First-principles data

With DFT-r2SCAN, we obtain for InP (F-43m) with Hg replacing 3.12% of the In atoms (6.1×10²⁰ cm⁻³) (periodically arranged neutral impurities, cell dimensions from r2SCAN+rVV10 for the undoped crystal, no spin-orbit interaction) (remark: not checked against measurements) a band velocity relative to the undoped band's (corrected for the array's band folding, at the Fermi surface) of 0.99, a spectral weight kept by the unfolded band (at the Fermi surface) of 86 %, a share of the band on Hg (at the Fermi surface) of 5.0 % and a share of the band on the replaced atom before doping (at the Fermi surface) of 0.8 %.
With DFT-r2SCAN, we obtain for Zn2SnO4 (P4122) with Ce on 12.5% of the Zn sites (3.1×10²¹ cm⁻³) (periodic array of neutral dopants, site beside 4 O, at the undoped r2SCAN lattice, no spin-orbit coupling) (remark: not checked against measurements) a band velocity relative to the undoped band's (corrected for the array's band folding, at the Fermi surface) of 0.97, a spectral weight kept by the unfolded band (at the Fermi surface) of 80 %, a share of the band on Ce (at the Fermi surface) of 8.0 % and a share of the band on the replaced atom before doping (at the Fermi surface) of 3.3 %.
Calculations on GaAlAs2 (P-4m2) doped with cadmium to 6.8×10²⁰ cm⁻³ (6.25% of the aluminum sites) (atomically ordered alloy, neutral dopants on a regular lattice, r2SCAN cell of the dopant-free crystal, SOC off) with HSE06 on r2SCAN geometries (remark: not checked against measurements) yield a band velocity relative to the undoped band's (corrected for the array's band folding, at the Fermi surface) of 0.96, a spectral weight kept by the unfolded band (at the Fermi surface) of 83 %, a share of the band on Cd (at the Fermi surface) of 4.1 % and a share of the band on the replaced atom before doping (at the Fermi surface) of 0.5 %.
With TASK on r2SCAN geometries, we obtain for CdTe (F-43m) with P replacing 6.25% of the Te atoms (9.0×10²⁰ cm⁻³) (periodically arranged neutral impurities, cell dimensions from r2SCAN+rVV10 for the undoped crystal, no spin-orbit interaction) (remark: not checked against measurements) a band velocity relative to the undoped band's (corrected for the array's band folding, at the Fermi surface) of 0.99, a spectral weight kept by the unfolded band (at the Fermi surface) of 88 %, a share of the band on P (at the Fermi surface) of 8.9 % and a share of the band on the replaced atom before doping (at the Fermi surface) of 5.2 %.
With LAK on r2SCAN geometries, we obtain for ZnO (P63mc) with P on 2.78% of the Zn sites (1.2×10²¹ cm⁻³) (periodic array of neutral dopants, at the undoped r2SCAN lattice, site symmetry m, no spin-orbit coupling) (remark: not checked against measurements; another form is close in energy, and other methods may prefer it) a band velocity relative to the undoped band's (corrected for the array's band folding, at the Fermi surface) of 0.92, a spectral weight kept by the unfolded band (at the Fermi surface) of 88 %, a share of the band on P (at the Fermi surface) of 2.3 % and a share of the band on the replaced atom before doping (at the Fermi surface) of 1.2 %.
With DFT-r2SCAN, we obtain for InGaZnO4 (R3m) containing 1.4×10²¹ cm⁻³ of Y_Ga defects (11.1% of Ga sites) (Ga and Zn ordered into separate layers, periodic impurities in the neutral charge state, lattice vectors from r2SCAN before doping, SOC off) (remark: not checked against measurements) a band velocity relative to the undoped band's (corrected for the array's band folding, conduction band, at the level that one electron per dopant would reach) of 1, a spectral weight kept by the unfolded band (conduction band, at the level that one electron per dopant would reach) of 95 %, a share of the band on Y (conduction band, at the level that one electron per dopant would reach) of 1.1 % and a share of the band on the replaced atom before doping (conduction band, at the level that one electron per dopant would reach) of 1.8 %.
With DFT-r2SCAN, we obtain for V-substituted InGaZnO4 (R3m, 11.1% of the Ga sublattice, 1.4×10²¹ cm⁻³) (Ga and Zn on separate crystal planes, periodically arranged neutral dopants, cell fixed to the undoped r2SCAN one, site point group m, spin-orbit interaction omitted) (remark: not checked against measurements; another form is close in energy, and other methods may prefer it) a band velocity relative to the undoped band's (corrected for the array's band folding, conduction band, at the level that one electron per dopant would reach) of 0.86, a spectral weight kept by the unfolded band (conduction band, at the level that one electron per dopant would reach) of 80 %, a share of the band on V (conduction band, at the level that one electron per dopant would reach) of 13 % and a share of the band on the replaced atom before doping (conduction band, at the level that one electron per dopant would reach) of 1.8 %.
Calculations on ZnTe (F-43m) with Br on 3.12% of the Te sites (5.6×10²⁰ cm⁻³) (periodic array of neutral dopants, at the undoped r2SCAN+rVV10 lattice, no spin-orbit coupling) with HSE06 on r2SCAN geometries (remark: not checked against measurements) yield a band velocity relative to the undoped band's (corrected for the array's band folding, at the Fermi surface) of 0.98, a spectral weight kept by the unfolded band (at the Fermi surface) of 94 %, a share of the band on Br (at the Fermi surface) of 3.4 % and a share of the band on the replaced atom before doping (at the Fermi surface) of 1.4 %.
Calculations on C2/m β-Ga2O3 with 1.11% Se substitution on the O sublattice (6.3×10²⁰ dopants/cm³) (periodic neutral doping, site next to 3 Ga atoms (1 tetrahedral), host r2SCAN lattice, without spin-orbit coupling) with LAK on r2SCAN geometries (remark: not checked against measurements) yield a band velocity relative to the undoped band's (corrected for the array's band folding, conduction band, at the level that one electron per dopant would reach) of 1.01, a spectral weight kept by the unfolded band (conduction band, at the level that one electron per dopant would reach) of 97 %, a share of the band on Se (conduction band, at the level that one electron per dopant would reach) of 0.9 % and a share of the band on the replaced atom before doping (conduction band, at the level that one electron per dopant would reach) of 0.5 %.
With LAK on r2SCAN+rVV10 geometries, we obtain for 2H-stacked MoS2 (P63/mmc) in which arsenic substitutes for 1.56% of the sulfur atoms (impurity density 5.8×10²⁰ cm⁻³) (layered bulk crystal, periodic neutral dopants, pristine r2SCAN+rVV10 cell, no SOC) (remark: not checked against measurements) a band velocity relative to the undoped band's (corrected for the array's band folding, at the Fermi surface) of 0.96, a spectral weight kept by the unfolded band (at the Fermi surface) of 89 %, a share of the band on As (at the Fermi surface) of 2.9 % and a share of the band on the replaced atom before doping (at the Fermi surface) of 0.5 %.
With DFT-r2SCAN, we obtain for heavily doped Ge (Fd-3m) with Ti substituting for 0.781% of the host atoms (3.4×10²⁰ cm⁻³) (non-SOC calculation, ordered array of neutral impurities, host at its undoped r2SCAN lattice constants, conduction band edge defined at L) (remark: not checked against measurements) a band velocity relative to the undoped band's (corrected for the array's band folding, conduction band, at the level that one electron per dopant would reach) of 0.73, a spectral weight kept by the unfolded band (conduction band, at the level that one electron per dopant would reach) of 87 %, a share of the band on Ti (conduction band, at the level that one electron per dopant would reach) of 12 % and a share of the band on the replaced atom before doping (conduction band, at the level that one electron per dopant would reach) of 0.8 %.
Calculations on ZnTe (F-43m) with Li replacing 3.12% of the Zn atoms (5.6×10²⁰ cm⁻³) (periodically arranged neutral impurities, cell dimensions from r2SCAN+rVV10 for the undoped crystal, no spin-orbit interaction) with DFT-r2SCAN (remark: not checked against measurements) yield a band velocity relative to the undoped band's (corrected for the array's band folding, at the Fermi surface) of 0.97, a spectral weight kept by the unfolded band (at the Fermi surface) of 97 %, a share of the band on Li (at the Fermi surface) of 0.4 % and a share of the band on the replaced atom before doping (at the Fermi surface) of 0.5 %.
Calculations on 4H-SiC (P63mc) with Zn on 2.78% of the C sites (1.3×10²¹ cm⁻³) (periodic array of neutral dopants, site beside 4 Si (hexagonal), at the undoped r2SCAN lattice, site symmetry 3m, no spin-orbit coupling) with HSE06 on r2SCAN geometries (remark: not checked against measurements; another form is close in energy, and other methods may prefer it) yield a band velocity relative to the undoped band's (corrected for the array's band folding, valence band, at the level that one hole per dopant would reach) of 0.93, a spectral weight kept by the unfolded band (valence band, at the level that one hole per dopant would reach) of 77 %, a share of the band on Zn (valence band, at the level that one hole per dopant would reach) of 0.3 % and a share of the band on the replaced atom before doping (valence band, at the level that one hole per dopant would reach) of 2.1 %.
With r2SCAN on r2SCAN+rVV10 geometries, we obtain for 2H-stacked WSe2 (P63/mmc) in which osmium substitutes for 4.17% of the tungsten atoms (impurity density 6.7×10²⁰ cm⁻³) (3D bulk layered phase, charge-neutral ordered dopants, undoped r2SCAN+rVV10 cell, mm2 dopant site, no spin-orbit) (remark: not checked against measurements) a band velocity relative to the undoped band's (corrected for the array's band folding, conduction band, at the level that one electron per dopant would reach) of 1.01, a spectral weight kept by the unfolded band (conduction band, at the level that one electron per dopant would reach) of 71 %, a share of the band on Os (conduction band, at the level that one electron per dopant would reach) of 6.8 % and a share of the band on the replaced atom before doping (conduction band, at the level that one electron per dopant would reach) of 3.2 %.
With TASK on r2SCAN geometries, we obtain for Ti_Ga-substituted α-Ga2O3 (R-3c) at an Ti fraction of 1.56% on the Ga site, 6.5×10²⁰ cm⁻³ (neutral dopants repeated periodically, r2SCAN lattice constants of the undoped host, site symmetry 1, SOC neglected) (remark: not checked against measurements; another form is close in energy, and other methods may prefer it) a band velocity relative to the undoped band's (corrected for the array's band folding, conduction band, at the level that one electron per dopant would reach) of 0.98, a spectral weight kept by the unfolded band (conduction band, at the level that one electron per dopant would reach) of 97 %, a share of the band on Ti (conduction band, at the level that one electron per dopant would reach) of 1.1 % and a share of the band on the replaced atom before doping (conduction band, at the level that one electron per dopant would reach) of 0.9 %.
Calculations on AlAs (F-43m) with Te on 1.56% of the As sites (3.4×10²⁰ cm⁻³) (periodic array of neutral dopants, at the undoped r2SCAN lattice, no spin-orbit coupling) with TASK on r2SCAN geometries (remark: not checked against measurements) yield a band velocity relative to the undoped band's (corrected for the array's band folding, at the Fermi surface) of 1.01, a spectral weight kept by the unfolded band (at the Fermi surface) of 96 %, a share of the band on Te (at the Fermi surface) of 2.0 % and a share of the band on the replaced atom before doping (at the Fermi surface) of 0.7 %.